Computed values

Compound & Case & Method & Remark & Impurity segregation energy at the preferred site with respect to an interstitial position in bulk Cu (negative = exothermic) [eV] \\
\hline
C at the coincidence interface of Cu(111) with C-terminated 3C-SiC(-1-1-1) & one solute per 0.72 nm² of interface, lattice-matched at 13:9 surface cells with a 13.9° twist, mismatch strain of -1.4% and -1.4% taken up by SiC & DFT-PBEsol & not checked against measurements; an idealized interface, with no sites tried inside the SiC & -0.21 \\